Q: What does MACE-MPA-0 (machine-learned potential) give for orthorhombic ZrMoHfCN2 in Cmcm (at 16 GPa)?
A: The volume is 11.0 Å³/atom.

Q: What does BEEF-vdW give for TaRu5Al4 in P4/mmm?
A: The volume is 14.2 Å³/atom.

Task: estimate the r2SCAN result for Ba4Hf3PbO12 in P4/mmm.
Answer: volume 14.8 Å³/atom

Q: What does PBEsol give for Na2GeBr2Cl2 in Cmmm?
A: The volume is 26.5 Å³/atom.

Task: estimate the LDA result for rhombohedral TlRb2NaF6 in R-3 ((0001) in-plane biaxial strain of -0.75%).
Answer: volume 15.9 Å³/atom

Task: estimate the r2SCAN result for Cs2H2SeS in Pm.
Answer: volume 32.8 Å³/atom

Task: estimate the PET-MAD-S 1.6 (machine-learned potential) result for monoclinic In3Na2Br4Cl in C2/m.
Answer: volume 31.3 Å³/atom

Task: estimate the BEEF-vdW result for cubic AgCa3Sr in Pm-3m.
Answer: volume 42.7 Å³/atom